{"formula": "ThRh2Ge2", "sg": "I4/mmm, tetragonal", "xc": "r2SCAN", "mass density [g/cm³]": 10.69, "ΔE vs. competing phases [meV atom⁻¹]": 23, "cohesive energy per atom [eV/atom]": 5.84, "DOS at the Fermi level [per eV per atom]": 0.64}
{"formula": "K2ZrS3", "sg": "Cmc2_1, orthorhombic", "xc": "PBE", "mass density [g/cm³]": 2.47, "ΔE vs. competing phases [meV atom⁻¹]": -120, "cohesive energy per atom [eV/atom]": 4.36}
{"formula": "Ag3SeCl", "sg": "R3, rhombohedral", "xc": "r²SCAN+rVV10", "mass density [g/cm³]": 6.59, "ΔE vs. competing phases [meV atom⁻¹]": 43, "cohesive energy per atom [eV/atom]": 3.01}
{"formula": "LaMg2", "sg": "P6/mmm, hexagonal", "xc": "r2SCAN", "mass density [g/cm³]": 3.65, "ΔE vs. competing phases [meV atom⁻¹]": 32, "cohesive energy per atom [eV/atom]": 2.57, "DOS at the Fermi level [per eV per atom]": 0.80, "observed": "LaMg2 (Fd-3m): density = 3.677 g/cm³"}
{"formula": "SiB4CO6", "sg": "F-43m", "xc": "r2SCAN", "mass density [g/cm³]": 3.35, "ΔE vs. competing phases [meV atom⁻¹]": 48, "cohesive energy per atom [eV/atom]": 6.65}
{"formula": "CsNaCu2Se4", "sg": "P-42_1m, tetragonal", "xc": "r²SCAN+rVV10", "mass density [g/cm³]": 4.80, "cohesive energy per atom [eV/atom]": 3.18}
{"formula": "CeMg7NiIn", "sg": "Immm, orthorhombic", "xc": "r2SCAN", "mass density [g/cm³]": 3.51, "ΔE vs. competing phases [meV atom⁻¹]": 87, "cohesive energy per atom [eV/atom]": 2.39, "DOS at the Fermi level [per eV per atom]": 0.56}
{"formula": "(Se8)(SI2)2", "sg": "P1, triclinic", "xc": "r²SCAN+rVV10", "mass density [g/cm³]": 4.40, "ΔE vs. competing phases [meV atom⁻¹]": 99, "cohesive energy per atom [eV/atom]": 2.30}
{"formula": "CuSiO3", "sg": "Pmma, orthorhombic", "xc": "r2SCAN", "mass density [g/cm³]": 3.98, "ΔE vs. competing phases [meV atom⁻¹]": 52, "cohesive energy per atom [eV/atom]": 5.48}
{"formula": "PdAu2Cl4", "sg": "P-1, triclinic", "xc": "r²SCAN+rVV10", "mass density [g/cm³]": 6.57, "ΔE vs. competing phases [meV atom⁻¹]": 24}
{"formula": "PbZrF6", "sg": "Fm-3m", "xc": "PBE", "mass density [g/cm³]": 3.73, "cohesive energy per atom [eV/atom]": 5.27, "observed": "PbZrF6 (Cmme): density = 5.9 g/cm³"}
{"formula": "Mg4GeSi", "sg": "P4/mmm", "xc": "r2SCAN", "mass density [g/cm³]": 2.57, "ΔE vs. competing phases [meV atom⁻¹]": 0, "cohesive energy per atom [eV/atom]": 2.84}
{"formula": "Cs2PtKr", "sg": "Fm-3m, cubic", "xc": "r²SCAN+rVV10", "mass density [g/cm³]": 6.20, "cohesive energy per atom [eV/atom]": 1.98}
{"formula": "ZrCo2Be", "sg": "R-3m, rhombohedral", "xc": "PBE", "mass density [g/cm³]": 6.79, "ΔE vs. competing phases [meV atom⁻¹]": 150, "cohesive energy per atom [eV/atom]": 5.16, "DOS at the Fermi level [per eV per atom]": 1.26}
{"formula": "U2O3Cl4", "sg": "C2/m", "xc": "r²SCAN+rVV10", "mass density [g/cm³]": 5.49, "ΔE vs. competing phases [meV atom⁻¹]": 46, "cohesive energy per atom [eV/atom]": 5.57}
{"formula": "UNiSn", "sg": "F-43m, cubic", "xc": "r2SCAN", "mass density [g/cm³]": 10.50, "cohesive energy per atom [eV/atom]": 4.83, "DOS at the Fermi level [per eV per atom]": 0.17}
{"formula": "AgScTe2", "sg": "P-42_1m, tetragonal", "xc": "r2SCAN", "mass density [g/cm³]": 6.29, "ΔE vs. competing phases [meV atom⁻¹]": 19, "cohesive energy per atom [eV/atom]": 3.78}
{"formula": "Os2WSi", "sg": "Pnma, orthorhombic", "xc": "PBE", "mass density [g/cm³]": 16.89, "ΔE vs. competing phases [meV atom⁻¹]": 227, "cohesive energy per atom [eV/atom]": 7.42, "DOS at the Fermi level [per eV per atom]": 0.36}
{"formula": "BeC4O", "sg": "P3m1, trigonal", "xc": "PBE", "mass density [g/cm³]": 3.26, "cohesive energy per atom [eV/atom]": 6.76}
{"formula": "Na2C6O", "sg": "P-3m1, trigonal", "xc": "r²SCAN+rVV10", "mass density [g/cm³]": 2.06, "cohesive energy per atom [eV/atom]": 6.03, "DOS at the Fermi level [per eV per atom]": 0.166}
{"formula": "Mn2Ga2S5", "sg": "P-3m1, trigonal", "xc": "r2SCAN", "mass density [g/cm³]": 3.72, "ΔE vs. competing phases [meV atom⁻¹]": 25, "cohesive energy per atom [eV/atom]": 3.93, "observed": "density = 3.73 g/cm³ (trigonal)"}
{"formula": "TaW2B3", "sg": "Cmcm, orthorhombic", "case": "spin polarisation off", "xc": "PBE", "mass density [g/cm³]": 14.96, "cohesive energy per atom [eV/atom]": 7.80, "DOS at the Fermi level [per eV per atom]": 0.35}
{"formula": "NaCaAu", "sg": "F-43m, cubic", "xc": "r2SCAN", "mass density [g/cm³]": 5.03, "cohesive energy per atom [eV/atom]": 2.63, "DOS at the Fermi level [per eV per atom]": 0.356}
{"formula": "SrMgSiO4", "sg": "Pnma, orthorhombic", "xc": "r2SCAN", "mass density [g/cm³]": 3.98, "ΔE vs. competing phases [meV atom⁻¹]": 63, "cohesive energy per atom [eV/atom]": 5.94}
{"formula": "Tl4AuBr3", "sg": "I-43m, cubic", "xc": "r²SCAN+rVV10", "mass density [g/cm³]": 8.79, "ΔE vs. competing phases [meV atom⁻¹]": 84, "cohesive energy per atom [eV/atom]": 2.85}
{"formula": "CuNi2S4", "sg": "Fd-3m", "xc": "r²SCAN+rVV10", "mass density [g/cm³]": 4.78, "ΔE vs. competing phases [meV atom⁻¹]": -17, "cohesive energy per atom [eV/atom]": 4.20, "DOS at the Fermi level [per eV per atom]": 0.41, "observed": "density = 4.76 g/cm³ (fletcherite)"}
{"formula": "SiO2", "sg": "I-42d", "xc": "LDA", "mass density [g/cm³]": 3.04, "observed": "SiO2 (amorphous, fused quartz): density = 2200 kg/m³ (298 K)"}
{"formula": "Fe2MnSi", "sg": "P4/mmm, tetragonal", "xc": "r2SCAN", "mass density [g/cm³]": 6.94, "ΔE vs. competing phases [meV atom⁻¹]": 40, "cohesive energy per atom [eV/atom]": 4.53, "DOS at the Fermi level [per eV per atom]": 0.30}
{"formula": "LiNiFeV2O8", "sg": "P1, triclinic", "xc": "r²SCAN+U", "mass density [g/cm³]": 4.00, "ΔE vs. competing phases [meV atom⁻¹]": 15}
{"formula": "SrLaTiO4", "sg": "Cmcm, orthorhombic", "xc": "r2SCAN", "mass density [g/cm³]": 5.82, "ΔE vs. competing phases [meV atom⁻¹]": 34, "cohesive energy per atom [eV/atom]": 6.48, "DOS at the Fermi level [per eV per atom]": 0.26}
{"formula": "Cs3Rb2Br2Cl3", "sg": "I4/mmm", "xc": "r²SCAN+rVV10", "mass density [g/cm³]": 3.39, "ΔE vs. competing phases [meV atom⁻¹]": 38, "cohesive energy per atom [eV/atom]": 3.26}
{"formula": "La2CoRuO6", "sg": "R-3, rhombohedral", "xc": "r²SCAN+U", "mass density [g/cm³]": 7.17, "ΔE vs. competing phases [meV atom⁻¹]": 11}